HfSiO4 (space group I41/amd), F on O's site next to Y on Hf's site, charge -1, spin 1/2, about Cs symmetry, nucleus: O with 1 Si at 1.64 Å and 2 Hf at 2.08 to 2.28 Å, 1.64 Å from the atom with the most spin, mean of 2 alike / r2SCAN on HSE06 geometries (remark: this charge is never the stable one) / quadrupole coupling eQVzz/h of ¹⁷O 2.90 MHz / net spin on the atom (in its Voronoi cell) 0.059 electrons
water-induced Si–O bond scission in aqueous Si(OSiH3)(OH)2-OSiH3 (a molecular model of SiO2), associative path, 1 extra explicit water, pure water / PBE0-D3(BJ)/SMD//B3LYP-D4 (remark: this method missed its lab check) / Gibbs energy barrier at 25 °C (largest rise from the reactants or any minimum reached first) 108.9 kJ/mol / log10 of the Eyring rate per bond in s⁻¹ (25 °C, in pure water) -6.3
Ge(110) with a single hydrogen atom chemisorbed on each first-layer germanium atom, etch step (*Ge)(*GeH)2GeI + HI(g) → (*GeH)2GeI2 + *GeH (HI breaking the Ge-Ge back bond), lateral cell size: 1.36 nm² / r2SCAN+rVV10 (remark: not checked against measurements) / adsorption energy before reaction (negative if bound) -0.20 eV
monoclinic gallium sesquioxide, S_O-Va_Ga associate, with the Ga site 4-coordinated by O (⟨d⟩ = 1.84 Å) and the O site 3-coordinated by Ga (⟨d⟩ = 1.87 Å), net spin moment 1 μ_B at q = 0, 0 μ_B at q = -1 / HSE06 (remark: the same atoms are lower as another defect) / mass-weighted displacement ΔQ between the charge states (0/-1) 3.38 amu^½ Å / largest displacement of an atom between the charge states (0/-1) 0.28 Å
clean (-111)-oriented monoclinic HfO2 surface, surface O atom (bonded to Hf, and to C of the adsorbate; 0.5 Å above the adsorbate-free surface's top heavy atom) beside reacted CF2 (split into CF (on Hf and O) and F (on Hf)), surface coverage 0.76 nm⁻² / PBEsol ΔSCF on r2SCAN+rVV10 geometries (remark: its lab check passed, but had no case like this; other products may be lower) / core-level O 1s binding energy (from the vacuum level of the adsorbate-free surface, calibrated to one measured line) 538.01 eV / core-level O 1s binding-energy shift (relative to the substrate's own line) 2.35 eV
Al(acac)Cl2 adsorbed on Al/Cu-terminated η2-CuAl(001) (axes b < c < a), acac: acetylacetonate / rev-vdW-DF2 / shortest bond from adsorbate Al to surface Cu 2.70 Å / shortest bond from adsorbate Al to surface Al 2.80 Å / shortest bond from adsorbate O to surface Al 1.82 Å / shortest bond from adsorbate C to surface Al 2.14 Å / shortest bond from adsorbate Cl to surface Al 2.25 Å / longest C-C bond length within the adsorbate 1.52 Å
Ta(110) (clean surface), Cl atom (bonded to 4 Ta of the surface) of reacted TaCl5 (split into Cl3Ta (on Ta) and 2 × Cl (on Ta)), surface coverage 0.81 nm⁻² / r2SCAN+rVV10 (remark: other products may be lower) / shortest bond length Cl-Ta (to the surface) 2.54 Å / longest bond length Cl-Ta (to the surface) 2.97 Å / height above the adsorbate-free surface's top heavy atom 1.9 Å
gaseous ZnEt2(PMe3), name: diethyl(trimethylphosphine)zinc / binary-encounter-Bethe (BEB) theory on G0W0 levels//ωB97X-D3(BJ) (remark: not checked against measurements) / electron energy at the peak of the ionization cross section 74 eV
gas-phase dissociative ionization e⁻ + Cu(acac)(thf) → Cu(acac) + THF⁺ + 2 e⁻, acac: acetylacetonato, thf: tetrahydrofuran / r2SCAN-D4//ωB97X-D3(BJ) (remark: not checked against measurements) / thermochemical threshold energy at 0 K 9.90 eV
elemental silicon, point defect Pd_i, charge-neutral / r2SCAN + T-matrix (remark: not checked against measurements; rough, as an atom is too loosely held to be harmonic) / lowest resonant phonon-scattering frequency (sharp or broad, from the scattering phase shifts) 1.2 THz
O vacancy near the interface of SiO2 on the (0001) and (000-1) faces of 4H-SiC, 5.2 Å into the amorphous SiO2 from interface 1, the Si face, (0001), of 4H-SiC against SiO2, total charge 0, reaction: Si-Si + a free H atom → Si• + H-Si, or a bridge of H / HSE06 (remark: one path at one site in one model; more than one step, with one saddle converged; not checked against measurements) / reverse barrier 1.98 eV
Hf_Si close to the HfO2–Si(001) interface, 2.7 Å into the Si from interface 2, the lower (001) face of Si against HfO2, at a site bonded to 4 Si / HSE06 (remark: one site in one model; one charge is only metastable; not converged with the cell's size) / vertical level above valence band of Si (charge +1 to 0) 0.24 eV / relaxation energy after the vertical transition (charge +1 to 0) 0.31 eV / mass-weighted displacement ΔQ between the charge states (+1/0) 4.9 amu^½ Å